First-principles data

DFT-PBE gives CdAl₂ (I4/mmm) (remark: doubtful) an electronic density of states near the Fermi level (within about 0.2 eV) of 0.376 states/eV per atom.